First-principles data

- Cs2NaCeF6 in Fm-3m: r2SCAN+U shear modulus 18 GPa, Young's modulus 47 GPa
- Be₂(BO₃)Br in C2: r2SCAN meta-GGA formation energy -2.5 eV/atom
- CoBe₃ in P6₃/mmc: r2SCAN meta-GGA magnetic moment 0.0 μB/atom
- Tl₂YCuTe₃ in P6₃/mmc: PBEsol, Reuss's bound at 300 K Reuss bulk modulus at 300 K by PBEsol 35.5 GPa
- CsBaBr2Cl in Pnma: GGA-PBE formation energy -2.2 eV/atom
- perovskite CdVO₃ in Pnma: r2SCAN meta-GGA formation energy -2.1 eV/atom
- Y₂CuGaTe₄ in R3m: HSE06 hybrid DFT calculated band gap 0.4 eV
- Cs₃HoTe₃ in C2/m: GGA-PBE formation energy -1.2 eV/atom
- Sr₂Mg(BO₃)₂ in C2/m: r2SCAN meta-GGA density 4.23 g/cm³, energy above competing phases -27 meV/atom, cohesive energy 6.21 eV/atom
- KOsO₃ in Pm-3m: GGA-PBE volume 12 Å³/atom
- Cr₃O₄ in P-1: HSE06 hybrid DFT volume 11 Å³/atom
- Ra₂TiTcO₆ in Amm2: r2SCAN+U density 8.47 g/cm³, energy above competing phases 18 meV/atom
- La₃Cr₂N₆ in I4/mmm: r2SCAN meta-GGA calculated band gap 0.0 eV
- ZrMnAl in Cmcm: r2SCAN meta-GGA density 5.56 g/cm³
- Mn₆Ru₂Cu in I4/mmm, transition: Néel: PBE linear response, mean field mean-field Néel temperature by linear response 1038 K
- BeAlBO₄ in R3: PBE0 magnetic moment 0.0 μB/atom
- Na₂ZrSi₂O₇ in P-1: HSE06 hybrid DFT magnetic moment 0.0 μB/atom
- Ti5Mn7H3 in P3, double counting: fixed, kelvin: 600: PBEsol+DMFT at 600 K with a fixed double counting, paramagnetic paramagnet's gap by DMFT 0.0 eV, mass enhancement by DMFT 2.5, electronic heat capacity coefficient γ by DMFT, per formula unit 151.1 mJ/(mol K²), paramagnet's largest lasting local moment along one axis by DMFT 1.6 μB, largest instantaneous local moment along one axis by DMFT 2.58 μB
- RbCuI2 in I-4m2: r2SCAN meta-GGA calculated band gap 2.2 eV
- RuBe in Pm-3m: GGA-PBE bulk modulus 223 GPa
- Y₂MgSe₄ spinel: GGA-PBE volume 28 Å³/atom
- YFe₂GaC in Cmcm: r2SCAN meta-GGA volume 14 Å³/atom
- Ti₅AlSb₂ in I4/mcm: r2SCAN meta-GGA density 5.95 g/cm³, energy above competing phases -33 meV/atom, cohesive energy 4.58 eV/atom, states at Fermi level 0.69 per eV per atom
- KCaAs in P63/mmc: HSEsol calculated band gap 1.4 eV